DFT results

Q: What does rev-vdW-DF2 give for CH₃C on (110)-oriented tetragonal MoSi₂ with a mixed Mo/Si terminating layer (remark: this method missed its lab check)?
A: The ΔEf [CH₄(g)/H₂(g) reference] is 0.94 eV.

Q: What does RPBE//rev-vdW-DF2 give for Mo(NH₃)Br₂ adsorbed on the Mo/N-terminated (001) surface of β-Mo₂N (remark: the same calculation in rev-vdW-DF2 missed its lab check; some starts fell apart, so it may be short-lived)?
A: The ΔE_form (ref. Mo(s), HBr(g), NH₃(g), H₂(g)) is -2.71 eV.